Q: What does DFT (r2SCAN) give for tetragonal intermetallic V<sub>3</sub>Mo<sub>2</sub>Al (P4/mmm)?
A: The electrons per atom (filled shells, V 3d) is 3.9, the band centre from the Fermi level (filled shells, V 3d) is -1.82 eV, the electrons per atom (filled shells, Mo 4d) is 5.4, the band centre from the Fermi level (filled shells, Mo 4d) is -2.32 eV, the electrons per atom (filled shells, Al 3p) is 2.5 and the band centre from the Fermi level (filled shells, Al 3p) is -3.08 eV.

Task: estimate the r²SCAN+rVV10 result for Rb2CeNdSe4 (P2/m).
Answer: electrons per atom (filled shells, Rb 4p) 6.0, band centre from the valence band top (filled shells, Rb 4p) -11.64 eV, electrons per atom (filled shells, Ce 5d) 1.7, electrons per atom (filled shells, Ce 4f) 1.2, band centre from the valence band top (filled shells, Ce 4f) -0.20 eV and electrons per atom (filled shells, Nd 5d) 1.8

Q: What does r²SCAN+rVV10 give for tetragonal Rb<sub>2</sub>BaNp<sub>2</sub>S<sub>7</sub> (rubidium barium neptunium sulfide) (I4/mmm)?
A: The electrons per atom (filled shells, Rb 4p) is 6.0, the band centre from the valence band top (filled shells, Rb 4p) is -10.46 eV, the electrons per atom (filled shells, Ba 5p) is 6.0, the band centre from the valence band top (filled shells, Ba 5p) is -13.04 eV, the electrons per atom (filled shells, Np 6d) is 2.7 and the electrons per atom (filled shells, Np 5f) is 3.9.

Task: estimate the r²SCAN+rVV10 result for trigonal RbLiTiI<sub>6</sub> (rubidium lithium titanium iodide) (P312).
Answer: electrons per atom (filled shells, Rb 4p) 6.0, band centre from the valence band top (filled shells, Rb 4p) -10.04 eV, electrons per atom (filled shells, Ti 3d) 2.6, band centre from the valence band top (filled shells, Ti 3d) -2.16 eV, electrons per atom (filled shells, I 5p) 5.4 and band centre from the valence band top (filled shells, I 5p) -1.42 eV